DFT results

## tetragonal Ta2IrAu in P4/mmm
r²SCAN results
atomic volume: 16.6 Å^3/atom

## tetragonal Pd12Au3In in P4/mmm
r²SCAN results
plasma frequency: 5.18 eV
rms electron group velocity at E_F: 3.91 ×10⁵ m/s
figure of merit ρ_0λ: 9.12 ×10⁻¹⁶ Ω m²
minimum plasma frequency: 4.93 eV
largest principal value of ω_p: 5.29 eV
electrical resistivity times electron mean free path (ρ·λ) for transport along the best axis: 8.80 ×10⁻¹⁶ Ω m²

## monoclinic KGe5Br11 in C2/m
r²SCAN+rVV10 results
d_NN(Ge–Br): 2.58 Å
d_NN(K–Br): 3.34 Å

## triclinic C6H9IS3 in P-1
r²SCAN+rVV10 results
Bader partial charge averaged over C sites: -0.25 e
Bader partial charge averaged over H sites: 0.09 e
Bader partial charge averaged over S sites: 0.46 e
Bader partial charge averaged over I sites: -0.70 e